{"compound": "YScPt₂ intermetallic", "space_group": "P4/mmm, No. 123", "method": "RPA@r2SCAN", "formation enthalpy [eV atom⁻¹]": -1.22}
{"compound": "MgPd₅Sn intermetallic", "space_group": "P4/mmm, No. 123", "method": "GGA-PBEsol", "electronic density of states near the Fermi level (within about 0.2 eV) [states/eV per atom]": 0.618, "Hill shear modulus [GPa]": 46.42, "E_Hill [GPa]": 125.7, "second-order elastic constant C11 [GPa]": 175.5, "second-order elastic constant C12 [GPa]": 116.0, "second-order elastic constant C13 [GPa]": 132.5}
{"compound": "IrCuZn6", "space_group": "Pmm2", "method": "GGA-PBEsol", "volume per atom [A^3/atom]": 13.3}
{"compound": "magnesium iron oxide MgFeO₂", "space_group": "Pmmm, No. 47", "method": "GGA-PBEsol", "electronic density of states near the Fermi level (within about 0.4 eV) [states/eV per atom]": 0.715, "maximum spin magnetic moment on a single atom [μB]": 3.363}
{"compound": "SnBr2I2", "space_group": "C2/c", "system": "at 2 GPa", "method": "r2SCAN+D3(BJ)", "unit-cell edge length a [Å]": 12.81, "unit cell dimension b [Å]": 5.634, "c-axis length [Å]": 10.89, "mass per unit volume [g/cm³]": 5.018, "mean nearest-neighbour (NN) spacing [Å]": 2.544, "shortest Sn nearest-neighbour distance [Å]": 2.470, "measured": "SnBr2I2 (phase not stated) at ambient pressure: density = 3.631 g/cm³ (288 K)"}
{"compound": "C₂₄H₅₆BiI₉N₄", "space_group": "P1̄, No. 2", "system": "uniaxial [010] strain of -1.5%", "method": "r²SCAN", "remark": "doubtful: the cell isn't fully relaxed", "electron effective mass m* [m0]": 6.69}
{"compound": "YbZnSbF", "space_group": "P4/nmm, No. 129", "method": "SevenNet-0 (machine-learned potential)", "remark": "doubtful: it relaxed to a cell whose proportions differ from the given one's by over 8%", "formation enthalpy [eV atom⁻¹]": -1.82}
{"compound": "MgGeO3", "space_group": "Pbca", "system": "-2.25% biaxial strain in the (001) plane", "method": "LDA", "electron effective mass m* [m0]": 0.37}
{"compound": "ZrTaNb₆ intermetallic", "space_group": "Amm2, No. 38", "system": "applied [001]–[010] shear of +1.2%", "method": "AM05", "theoretical band gap [eV]": 0.00}
{"compound": "Mn₄FePtNi₄ intermetallic", "space_group": "P4mm, No. 99", "system": "biaxially strained by -0.8% in the (001) plane", "method": "AM05", "theoretical band gap [eV]": 0.00}
{"compound": "KSeO4", "space_group": "P-1", "method": "N12-SX", "theoretical band gap [eV]": 5.50}
{"compound": "C14H24Ge2", "space_group": "C2/m", "method": "r2SCAN+D3(BJ)", "volume per atom [A^3/atom]": 9.8}
{"compound": "niobium ruthenium silicide NbRu₅Si₄", "space_group": "P4/mmm, No. 123", "method": "r²SCAN", "theoretical band gap [eV]": 0.00}
{"compound": "scandium gallium nitride ScGaN₂", "space_group": "R3̄m, No. 166", "method": "GGA-PBEsol", "volume per atom [A^3/atom]": 10.3}
{"compound": "GeRhF₆", "space_group": "R3̄, No. 148", "method": "SevenNet-l3i5 (machine-learned potential)", "lowest optical-branch frequency at the BZ center (negative for an imaginary mode) [cm⁻¹]": 138.3}
{"compound": "Ti₂CSb", "space_group": "P6₃/mmc, No. 194", "method": "GGA-PBEsol", "B0 [GPa]": 152}